DFT results

ordered Sc2Te0.5Se0.5 (P21/m) by HSEsol -> density of states within about 0.4 eV of the Fermi level 0.741 states/eV per atom
PtBaGe (P213) by r²SCAN -> density of states within about 0.4 eV of the Fermi level 0.274 states/eV per atom
CoRh2Hf (P4/mmm), neutral Rh antisite on the Hf site, supercell size: 32 atoms by r2SCAN+rVV10 -> density of states within about 0.4 eV of the Fermi level 0.656 states/eV per atom, spin polarisation near the Fermi level -34.59 %, net spin moment of the cell 21.84 μB, largest spin moment on one atom 2.158 μB
Al7Ti (C2/m), Ti-site Nb, 1 out of 9 by HISS (remark: doubtful) -> density of states within about 0.4 eV of the Fermi level 0.377 states/eV per atom
platinum ditelluride (P-3m1), Pt-site B, 1 out of 18 by r2SCAN+SOC -> density of states within about 0.4 eV of the Fermi level 0.356 states/eV per atom
NiV3 (Pm-3n), Ni-site W, 1 out of 8 by OFR2 -> density of states within about 0.4 eV of the Fermi level 1.204 states/eV per atom
Sn6AgCuAu6 (R3) by vdW-DF3-opt1 -> density of states within about 0.4 eV of the Fermi level 0.357 states/eV per atom
Zr3IrRh2Zn3 (P31m) by HSE06 -> density of states within about 0.4 eV of the Fermi level 0.574 states/eV per atom
Pd5SnSi (P4/mmm), Al substituting for Si, 1 in 4 by PBEsol -> density of states within about 0.4 eV of the Fermi level 0.235 states/eV per atom
ordered Fe2Ga0.5Al2.5 (P4/mmm), Ga-site In, 1 out of 4 by PBEsol -> density of states within about 0.4 eV of the Fermi level 0.913 states/eV per atom, spin polarisation near the Fermi level -36.46 %, largest spin moment on one atom 0.936 μB
AgCu4Pd2 (Cm) by SOGGA -> density of states within about 0.4 eV of the Fermi level 0.317 states/eV per atom, energy of mixing from Pd2Ag5 and Pd2Cu5 in the C2/m structure 37.89 meV/atom
Ti3W5 (C2/m) by PBEsol -> density of states within about 0.4 eV of the Fermi level 0.966 states/eV per atom